First-principles data

| Compound | Symmetry | System | Theory | Remark | Result |
|---|---|---|---|---|---|
| ordered Sc$_{0.5}$In$_{0.5}$N | P4/nmm, tetragonal | - | GGA-PBE | - | m$_h$* (harmonic average over directions) 0.512 mₑ; Hill shear modulus 112.2 GPa; Young's modulus (Voigt–Reuss–Hill average) 277.8 GPa; elastic stiffness constant C$_{11}$ 347.9 GPa; elastic stiffness constant C$_{12}$ 63.37 GPa |
| Zn$_2$Ge$_2$AsP$_3$ | C2, monoclinic | - | GGA-PBE | - | m$_h$* (harmonic average over directions) 0.155 mₑ |
| KSc$_2$TaO$_6$ | P4mm, tetragonal | - | GGA-PBE | doubtful | m$_h$* (harmonic average over directions) 1.854 mₑ |
| Ta$_3$VO$_{10}$ | Pm, monoclinic | using the Ta$_3$NbO$_{10}$ cell parameters | LDA | - | m$_h$* (harmonic average over directions) 2.847 mₑ |
| Mg$_3$B$_2$Se$_6$ | Pnnm, orthorhombic | - | PBE+D3 | - | m$_h$* (harmonic average over directions) 0.991 mₑ |
| HfO2 | P42/nmc | - | r2SCAN+SOC | doubtful | m$_h$* (harmonic average over directions) 1.271 mₑ |
| 2H-WTe$_2$ | - | - | GGA-PBE | - | m$_h$* (harmonic average over directions) 0.475 mₑ |
| ordered Mg$_{0.75}$Cd$_{0.25}$O | Pm-3m, cubic | - | GGA-PBEsol | doubtful | m$_h$* (harmonic average over directions) 0.653 mₑ |